| crystal | symmetry | case | method | surface energy σ [J/m2] |
|---|---|---|---|---|
| InO$_8$ScW$_2$(0001) | P$\bar{3}$m1 | outermost layer half a layer of In, subsurface O | r2SCAN+U | 0.17 |
| jacobsite (Fe$_2$MnO$_4$) | - | (110) surface, outermost layer half a layer of Fe, subsurface O | r2SCAN+U | 1.58 |
| Au$_2$BaSe$_4$Si(001) | I222 | outermost layer Au, subsurface 2 Se | r2SCAN+rVV10 | 0.42 |
| B$_4$MgO$_7$(100) | Cmcm | outermost layer O, subsurface B | r2SCAN | 0.93 |
| Cu2CdGeS4 | I-42m | (110) surface, ending in half a plane of Cu over S | r2SCAN | 0.67 |
| C₁₅H₁₆AgN₃O₃S | P1̄, triclinic | (010) face, terminated by H (out of 3 H), with H, a half-occupied layer of C, C, 2 H, H, C, 2 H (out of 3 H) and C beneath | r2SCAN+rVV10 | 0.11 |
| C$_4$Ta$_5$Ti(20$\bar{1}$) | C2/m | outermost layer half a layer of Ta, subsurface 2 C | r2SCAN | 3.45 |
| Ba2MnO3 | C2/c | (010) surface, ending in half a plane of Mn4O2 over 2 O | r2SCAN+U | 0.78 |
| MgSe$_4$Y$_2$ spinel(110) | - | outermost layer half a layer of YSe$_2$, subsurface YMgSe$_2$ | r2SCAN+rVV10 | 0.96 |
| MnSiO3 | Pbcn | (110) surface, ending in O over Mn | r2SCAN+U | 0.87 |
| NbPdSi(001) | Pnma | outermost layer Pd, subsurface Si | r2SCAN | 2.34 |
| Al$_2$O$_6$Se(100) | Pnnm | outermost layer 2 O, subsurface O | r2SCAN | 1.24 |
| FeGaHfRh(110) | F$\bar{4}$3m | outermost layer FeGaHfRh, subsurface FeGaHfRh | r2SCAN | 1.96 |
| C$_3$H$_9$Cl$_3$MnN$_2$O$_2$(100) | Pca2$_1$ | outermost layer H, subsurface H | r2SCAN+U+rVV10 | 0.19 |
| Mn₃ZnC(111) | Pm-3m | terminated by half a plane of C over Mn₃Zn | r2SCAN | 2.01 |
| As$_2$S$_2$Se(110) | P2$_1$/c | outermost layer As, subsurface Se | r2SCAN+rVV10 | 0.27 |
| B2 RuTa(110) | - | outermost layer RuTa, subsurface RuTa | r2SCAN | 2.08 |
| CuErS$_3$Sr(011) | Cmcm | outermost layer Cu, subsurface S | r2SCAN | 0.61 |
| O$_6$RhRuSr$_2$(10$\bar{1}$4) | R$\bar{3}$ | outermost layer 2 O, subsurface Sr$_2$RhRuO$_2$ | r2SCAN | 1.36 |
| Mg$_2$PdY(100) | Cmcm | outermost layer Mg2PdY, subsurface Mg2PdY | r2SCAN | 1.12 |
| TiB | Pnma | (101) surface, ending in Ti over Ti and B | r2SCAN | 3.22 |
| ordered SrSe$_{0.5}$S$_{0.5}$(100) | P4/mmm | outermost layer half a layer of SrS, subsurface SrSe | r2SCAN+rVV10 | 0.80 |
| B$_2$Ca$_2$O$_5$(001) | P2$_1$/c | outermost layer O, subsurface Ca | r2SCAN | 1.14 |
| CrNbS$_5$(100) | P2$_1$/m | outermost layer S, subsurface S and S | r2SCAN+rVV10 | 0.22 |